First-principles data

a-InGaZnO4 model prepared by cooling at 3 K/ps, O atom (neighbours Ga at 1.81 Å (which has 3 O), Zn at 1.96 Å (4 O), In at 2.20 Å (5 O); 1.99 Å from the defect) at an O vacancy (charge +1; the missing O was bonded to 3 Ga; nearest metals Ga at 1.8 Å, Ga at 2.0 Å, Ga at 2.4 Å, Ga at 2.8 Å and Zn at 3.4 Å) by r2SCAN meta-GGA (remark: not checked against measurements; a learned potential made the glass; this form is never the stable one in HSE06) => ¹⁷O a_iso -29.3 MHz, smallest-magnitude principal value of the ¹⁷O hyperfine tensor -13.5 MHz, intermediate-magnitude ¹⁷O A-tensor principal component -14.2 MHz, largest-magnitude principal component of the oxygen-17 hyperfine interaction -60.2 MHz
the reaction TiCpCl2* → TiCpCl* + Cl* on Al-terminated Al3Ti(110) by optB88-vdW//rev-vdW-DF2 (remark: this method puts whole depositions too far uphill) => reaction energy for separately adsorbed reactants and products 0.24 eV
dissociation of HfBr2 into HfBr and Br in the gas phase by CCSD(T)//ωB97X-D3(BJ) (remark: not checked against measurements; includes a large, rough spin-orbit shift) => 0 K bond dissociation energy 4.50 eV
amorphous phase of In-Ga-Zn-O with 3:1:2 cation stoichiometry, Ga atom (neighbours O at 1.87, 1.89, 1.91, 1.97 and 2.07 Å; nearest metal Ga at 2.95 Å), defect-free, melt-quenched sample 4 by LAK ΔSCF on r2SCAN geometries (remark: not checked against measurements; a learned potential made the glass) => gallium 2p core-level binding energy minus its mean value in the film without defects -0.30 eV
zinc-blende SiGe in F-43m, interstitial Ge, an ordered alloy, charge +1, spin 1/2, about Cs symmetry, nucleus: Si with 4 Ge at 2.40 to 2.51 Å and 1 Si at 2.44 Å, 2.44 Å from the atom with the most spin, mean of 2 alike by PBEsol on HSE06 geometries (remark: this charge is never the stable one) => spin-up minus spin-down electron count in the atom's Voronoi cell 0.033 electrons
CH3CH2CH2CH3* → CH3CH2CH2CH2* + H* on the Si-terminated CoSi2(111) surface by rev-vdW-DF2 (remark: this method missed its lab check) => forward activation barrier from the adsorbed reactant 1.27 eV, saddle-point energy with respect to the gaseous reactant 0.91 eV
clean RuAl(110) surface, C atom (bonded to 3 H and N; one of 6 alike) of intact adsorbed SiH(NMe2)3, surface coverage 1.00 nm⁻² by r2SCAN on r2SCAN+rVV10 geometries (remark: at best metastable, as a reacted form is lower; the hole is probably overscreened in this small cell) => net Bader charge of the core-ionized carbon atom, core-hole charge included -0.82 e, extra electrons in the adsorbate's Bader volumes with the core hole relative to the ground state (overestimate of charge transfer) 0.44
C54 TiSi2 in Fddd, r2SCAN structure, axes a < b < c by r2SCAN meta-GGA => ⟨v_F⟩ 7.00 ×10⁵ m/s
gas-phase reaction cyclo[CH2CH2CH2CHCH] → CpH + H2 by r2SCAN+rVV10//PBE0-D3(BJ) (remark: the same calculation in ωB97M-V missed its lab check on main-group barriers) => ΔH‡ at 298 K for one step 216.3 kJ/mol
two-atom system of uncharged W and Au in free space, screened-to-unscreened ratio of the internuclear potential, for the lowest state found by scalar-relativistic r2SCAN (remark: not checked against measurements; lacks spin-orbit coupling, which matters here) => screening function φ(1.8 Å) 0.000122, screening function φ(2 Å) 5.45e-06, screening function φ(2.2 Å) -5.07e-05, screening function φ(2.4 Å) -7.41e-05
SiO2(101) (α-cristobalite, single SiOH: 4.9 nm⁻²), surface O atom (bonded to Si, and to Si of the adsorbate; level with the adsorbate-free surface's top heavy atom) beside the adsorbed product of the step O-SiMe2(NMe2)* + O3 → O-SiMe(NMe2)(CH2-OOOH)* (earlier: SiMe2(NMe2)2 binds at O-H and loses NMe2 as HNMe2), surface coverage 0.61 nm⁻² by r2SCAN ΔSCF on r2SCAN+rVV10 geometries (remark: its lab check passed, but had no case like this; the product may have lower forms) => BE(O 1s) relative to E_vac of the surface prior to adsorption (single-line experimental calibration) 537.81 eV, binding energy offset of the oxygen 1s photoemission peak from the substrate's own peak -0.17 eV, initial-state contribution to the substrate-referenced oxygen 1s binding-energy shift -0.08 eV, final-state (screening) contribution to the O 1s binding energy shift from the substrate line -0.09 eV
4H-SiC in P63mc, Be on C's site, on the quasi-cubic site of C, net spin 1 μB at charge +3 and 0 μB at charge +2 by DD-r2SCAN (remark: it has rearranged away from the named sites) => ΔQ (+3/+2) 1.97 amu^½ Å, ΔR_max between charge states +3 and +2 0.25 Å
Ge:Sb (Fd-3m, 3.12 at.% substitutional, N_Sb = 1.4×10²¹ cm⁻³), periodically doped with neutral impurities, r2SCAN cell parameters from before doping, excluding SOC, CB edge read at the L point by TASK on r2SCAN geometries (remark: the same calculation in HSE06 missed its lab check; the band edge that is followed isn't the host's outermost in this method) => calculated doping-induced band gap change between the host-like band edges -0.007 eV
zinc-blende AlAs in F-43m, F on As's site, neutral, F relaxed off the site, like an interstitial beside a vacancy by HSE06 (partly with r2SCAN force constants) + T-matrix and Boltzmann transport (remark: the same calculation in r2SCAN missed its lab check) => defect density threshold for 10% suppression of κ_ph at T = 300 K 2.4e+18 cm⁻³, defect density threshold for 50% suppression of κ_ph at T = 300 K 3.1e+19 cm⁻³
gaseous Et2S2, name: diethyl disulfide by binary-encounter-Bethe (BEB) theory on Hartree-Fock orbitals with an ωB97M-V threshold (remark: not checked against measurements) => total electron-impact ionization cross section Q_ion(70 eV) 18.2 Å², total electron-impact ionization cross section Q_ion(100 eV) 17.4 Å², total electron-impact ionization cross section Q_ion(200 eV) 13.5 Å², total electron-impact ionization cross section Q_ion(500 eV) 7.71 Å², total electron-impact ionization cross section Q_ion(1000 eV) 4.63 Å²
Si(110) surface with its remaining dangling bonds terminated by H, reaction GeH4(g) → GeH3* + H* (dissociative adsorption) at two top atoms that surface each other across a trough (bare Si and bare Si), 1.25 nm² supercell by transition-state theory on RPBE//r2SCAN+rVV10 (remark: r2SCAN+rVV10 missed its lab check on barriers; a barrierless path may exist; the saddle may be that of another motion) => log rate (base 10, s⁻¹ per free site) with the gas at 1 Torr as the initial state, at 400 °C 0.2, log rate (base 10, s⁻¹ per free site) with the gas at 1 Torr as the initial state, at 600 °C 0.8, log rate (base 10, s⁻¹ per free site) with the gas at 1 Torr as the initial state, at 800 °C 1.3, log rate (base 10, s⁻¹ per free site) with the gas at 1 Torr as the initial state, at 1000 °C 1.6